First-principles data

1. InGaZnO4 in a low-density amorphous state at 5.53 g/cm³, O atom (neighbours Ga at 1.90 Å (which has 4 O), Zn at 1.96 Å (5 O), In at 2.07 Å (4 O); 2.66 Å from the defect) at an O vacancy (charge 0; the missing O was bonded to 4 In; nearest metals In at 2.0 Å, In at 2.1 Å, In at 2.5 Å, In at 2.5 Å and Ga at 3.5 Å): HSE06 on r2SCAN geometries (remark: such values missed their lab check; a learned potential made the glass) oxygen-17 quadrupolar coupling C_Q 4.41 MHz, quadrupolar asymmetry parameter η_Q 0.53
2. copper (Cu) (space group Fm-3m), P_Cu–P_Cu defect pair, cell with 108 lattice sites, actual separation 3.11 Å, nominal site separation 2.53 Å, 4 mutual host neighbours: DFT (r2SCAN) V_rel(pair) − ΣV_rel(isolated defects) 1.9 Å3, max. displacement of a matrix atom 0.08 angstrom, Bader charge on P -0.55 e, shortest P-Cu interatomic distance 2.32 angstrom, displacement of P from the ideal lattice site 0.29 angstrom
3. the gas-phase dissociative ionization e⁻ + BH(NH2)2 → BH(NH2) + NH2⁺ + 2 e⁻: r2SCAN-D4//ωB97X-D3(BJ) (remark: not checked against measurements) thermodynamic threshold (T = 0 K) 16.29 eV
4. Al(CH3CH(CH2)CH3)Br2 on the Al-terminated Al3Ti(110) surface: detailed balance with unit sticking on optB88-vdW//rev-vdW-DF2 (remark: the same calculation in rev-vdW-DF2 missed its lab check on binding energies) log10 of the thermal desorption rate constant k_des in s⁻¹ at 200 °C -2.9, log10 of the thermal desorption rate constant k_des in s⁻¹ at 300 °C 0.7, log10 of the thermal desorption rate constant k_des in s⁻¹ at 400 °C 3.2
5. otherwise H-covered Si(110), reaction GeCl4(g) → GeCl3* + Cl* (dissociative adsorption) at two bonded surface atoms (bare Si and bare Si), 1.25 nm² cell: transition-state theory on RPBE//r2SCAN+rVV10 (remark: r2SCAN+rVV10 missed its lab check on barriers) log rate (base 10, s⁻¹ per free site) with the gas at 1 Torr as the initial state, at 400 °C -2.7, log rate (base 10, s⁻¹ per free site) with the gas at 1 Torr as the initial state, at 600 °C -1.6, log rate (base 10, s⁻¹ per free site) with the gas at 1 Torr as the initial state, at 800 °C -0.9, log rate (base 10, s⁻¹ per free site) with the gas at 1 Torr as the initial state, at 1000 °C -0.4
6. 4H-SiC(0001), with one OH on each top Si atom, ordered monolayer of the silanetriol C18H40O3Si (O-H* + R-Si(OH)3 → O-Si(OH)2R* + H2O, R = octadecyl), coverage 4.07 molecules nm⁻², 1 per surface cell: optB88-vdW on rev-vdW-DF2 geometries (remark: this kind of calculation missed its lab check; on the hexagonally stacked one of this polytype's two terraces; such changes were mostly too negative; the silanes aren't cross-linked) change in work function after coating, taken as the vacuum-level step with band bending neglected 0.77 eV
7. α-cristobalite SiO2(101) with 4.9 single silanols per nm², Mo atom (in C8H18MoN2; bonded to 2 N, and to O of the surface) of the adsorbed product of the step O-Mo(NtBu)2(NMe2)* + H → O-Mo(NtBu)2* + HNMe2 (earlier: Mo(NtBu)2(NMe2)2 binds at O-H and loses NMe2 as HNMe2), coverage 0.61 per nm²: r2SCAN ΔSCF on r2SCAN+rVV10 geometries (remark: its lab check passed, but had no case like this; its calibration, in a metal, may not carry over; the product may have lower forms; about the mean of a spin-split line; less sure for a transition metal in a compound) Mo 3d5/2 core ionization energy (relative to the vacuum level of the surface with no adsorbate, calibrated using one experimental peak) 235.72 eV
8. gas-phase reaction Cu(OtBu) → Cu + OtBu: ωB97M-V//PBE0-D3(BJ) (remark: not checked against measurements) enthalpy of bond dissociation at 298 K 259.1 kJ mol⁻¹, Gibbs energy change on reaction at 298 K and 1 bar 222 kJ mol⁻¹, Gibbs energy change on reaction at 500 K and 1 bar 195 kJ mol⁻¹, Gibbs energy change on reaction at 700 K and 1 bar 169 kJ mol⁻¹
9. ruthenium (Ru) (space group P63/mmc), migration of the P interstitial: RPBE on rescaled r2SCAN geometries (remark: not checked against measurements; the small cell strains the interstitial, raising its energy; the small cell strains the saddle, raising its energy) [001] migration barrier ΔE_mig without zero-point vibrational energy (ZPVE) 0.88 eV, E_m along [001] (incl. r2SCAN ZPE) 0.86 eV
10. bare Mo(110), reaction OH* → O* + H* (ligand's decomposition on a metal; following H2O → OH* + H), 1.12 nm² cell: RPBE//r2SCAN+rVV10 activation energy 0.65 eV, reverse activation energy 1.68 eV
11. gas-phase dissociative electron attachment e⁻ + Hnacnac → CH3NHC(CH2)CHC(CH3)NCH3⁻ + H, parent molecule: N,N'-dimethyl-2,4-pentanediimine (enamine): ωB97M-V//ωB97X-D3(BJ) (remark: not checked against measurements) thermodynamic threshold (T = 0 K) 2.45 eV
12. aminated monoclinic HfO2(001), with 3.8 bridging NH2 and 3.8 bridging OH per nm², etch step *Hf + *OH + HCl(g) → *Hf-Cl + H2O(g) (HCl turning OH into H2O), 1.06 nm² slab cell: transition-state theory on ωB97M-V//r2SCAN+rVV10 (remark: not checked against measurements; the products lie above the transition state; the surface is metastable, as it has a lower form) lg(r/s⁻¹) per free surface site at 25 °C, starting from the gas at a pressure of 1 Torr 3.4, lg(r/s⁻¹) per free surface site at 250 °C, starting from the gas at a pressure of 1 Torr 3.0, lg(r/s⁻¹) per free surface site at 600 °C, starting from the gas at a pressure of 1 Torr 2.8, log10 k (k in s⁻¹) at 25 °C, starting from the adsorbed state 9.2, log10 k (k in s⁻¹) at 250 °C, starting from the adsorbed state 10.4
13. unsupported ultrathin film of rutile-phase TiO2 (P42/mnm) consisting of 6 cation planes parallel to (101), after in-plane lattice relaxation, areas referred to the as-cut slab, bare surfaces: one-shot HSE06 on r2SCAN+rVV10 orbitals and geometries (remark: not checked against measurements; one-shot gaps come out too wide in this compound; the k-mesh can miss a band edge) E_vac − E_CBM averaged over both faces 3.67 eV, computed bandgap (counting any surface states) 4.0 eV
14. gas-phase dissociation MoMeCl3⁻ → MoMeCl2 + Cl⁻: ωB97M-V//ωB97X-D3(BJ) (remark: not checked against measurements) dissociation energy at 0 K 2.54 eV
15. CH3C(O)NCH2/Rh(111): rev-vdW-DF2 change in zero-point energy upon adsorption 0.05 eV, q_Bader(ads) -0.47 e, work function shift on adsorption at 1 adsorbate per 1.01 nm² -1.01 eV, upper end of the adsorbate's harmonic vibrational spectrum 3070 1/cm
16. W substituting for one Ta atom at a depth of 0.8 Å in Si-terminated TaSi2(10-12): rev-vdW-DF2 W z-coordinate relative to the top atoms of the clean slab (positive towards vacuum) -0.90 angstrom, distance of W from the ideal lattice position 0.12 angstrom, shortest d(W–Si) 2.49 angstrom, W Bader charge 0.12 e, maximum relaxation distance of any host atom 0.10 angstrom